## Nd3Se4 [I-43d]
r²SCAN+rVV10 results
Nd 5d PDOS at E_F (states/eV/Nd atom): 1.33
Se 4p PDOS at E_F (states/eV/Se atom): 0.12

## ZnCuMg5 [P4/mmm]
r²SCAN results
Cu 3d PDOS at E_F (states/eV/Cu atom): 0.040
Zn 3d PDOS at E_F (states/eV/Zn atom): 0.003

## Zn3TiZr12 [P4/mmm]
r²SCAN results
Zr 4d PDOS at E_F (states/eV/Zr atom): 0.95
Ti 3d PDOS at E_F (states/eV/Ti atom): 1.00
Zn 3d PDOS at E_F (states/eV/Zn atom): 0.013

## CoMn [Imma]
r²SCAN results
Mn 3d PDOS at E_F (states/eV/Mn atom): 0.31
Co 3d PDOS at E_F (states/eV/Co atom): 0.39

## CeSc3Ru3 [R3m]
r²SCAN results
Ce 5d PDOS at E_F (states/eV/Ce atom): 0.30
Ce 4f PDOS at E_F (states/eV/Ce atom): 0.37
Sc 3d PDOS at E_F (states/eV/Sc atom): 0.41
Ru 4d PDOS at E_F (states/eV/Ru atom): 0.19

## La4GeSbN [Cmcm]
r²SCAN+rVV10 results
La 5d PDOS at E_F (states/eV/La atom): 0.74
La 4f PDOS at E_F (states/eV/La atom): 0.080
Ge 4s PDOS at E_F (states/eV/Ge atom): 0.006
Ge 4p PDOS at E_F (states/eV/Ge atom): 0.18
Sb 5s PDOS at E_F (states/eV/Sb atom): 0.005
Sb 5p PDOS at E_F (states/eV/Sb atom): 0.088

## AlIn2Mg6 [C2/c]
r²SCAN results
In 5s PDOS at E_F (states/eV/In atom): 0.088
In 5p PDOS at E_F (states/eV/In atom): 0.56
Al 3p PDOS at E_F (states/eV/Al atom): 0.60

## Ru2MgY2 [P4/mbm]
r²SCAN results
Y 4d PDOS at E_F (states/eV/Y atom): 0.30
Ru 4d PDOS at E_F (states/eV/Ru atom): 1.20

## CoGa2 [I4/mmm]
r²SCAN results
Co 3d PDOS at E_F (states/eV/Co atom): 0.69
Ga 4s PDOS at E_F (states/eV/Ga atom): 0.023
Ga 4p PDOS at E_F (states/eV/Ga atom): 0.18

## CoPt2Zn8 [Immm]
r²SCAN results
Co 3d PDOS at E_F (states/eV/Co atom): 0.86
Pt 5d PDOS at E_F (states/eV/Pt atom): 0.16
Zn 3d PDOS at E_F (states/eV/Zn atom): 0.007

## BeMoWB [Amm2]
r²SCAN results
W 5d PDOS at E_F (states/eV/W atom): 0.61
Mo 4d PDOS at E_F (states/eV/Mo atom): 0.77
B 2p PDOS at E_F (states/eV/B atom): 0.088

## Mo14NbZr [Cmmm]
r²SCAN results
Zr 4d PDOS at E_F (states/eV/Zr atom): 0.25
Nb 4d PDOS at E_F (states/eV/Nb atom): 0.34
Mo 4d PDOS at E_F (states/eV/Mo atom): 0.45

## TaBiTe2 [P1]
r²SCAN+rVV10 results
Bi 6s PDOS at E_F (states/eV/Bi atom): 0.013
Bi 6p PDOS at E_F (states/eV/Bi atom): 0.30
Ta 5d PDOS at E_F (states/eV/Ta atom): 0.47
Te 5s PDOS at E_F (states/eV/Te atom): 0.009
Te 5p PDOS at E_F (states/eV/Te atom): 0.14

## Gd2TeI2 [R-3m]
r²SCAN+rVV10 results
Gd 5d PDOS at E_F (states/eV/Gd atom): 0.61
Gd 4f PDOS at E_F (states/eV/Gd atom): 0.11
Te 5s PDOS at E_F (states/eV/Te atom): 0.001
Te 5p PDOS at E_F (states/eV/Te atom): 0.029
I 5p PDOS at E_F (states/eV/I atom): 0.031

## YZr2Rh [Immm]
r²SCAN results
Y 4d PDOS at E_F (states/eV/Y atom): 0.40
Zr 4d PDOS at E_F (states/eV/Zr atom): 0.84
Rh 4d PDOS at E_F (states/eV/Rh atom): 0.35

## PtRuGd2 [P4/mmm]
r²SCAN results
Gd 5d PDOS at E_F (states/eV/Gd atom): 0.21
Gd 4f PDOS at E_F (states/eV/Gd atom): 0.010
Ru 4d PDOS at E_F (states/eV/Ru atom): 0.23
Pt 5d PDOS at E_F (states/eV/Pt atom): 0.079